Calculated properties

Crystal & System & Theory & Remark & Intensity-weighted mean harmonic frequency [cm^-1] & Harmonic band position after H → D exchange [cm^-1] \\
\hline
amorphous SiO2 with 4.1 OH per nm² & band of the antisymmetric deformation of CH3 bonded to O (4 modes per cell) at the reacting site after the step O-H* + O-Hf(OMe)3* → (O)2Hf(OMe)2* + MeOH (earlier: Hf(OMe)4 monomer binds at O-H and loses OMe as MeOH), 1.5 nm² cell & r²SCAN+rVV10 & such values missed their lab check in r2SCAN+rVV10; one small patch, and a learned potential made the glass; the product may have lower forms & 1491 & 1075 \\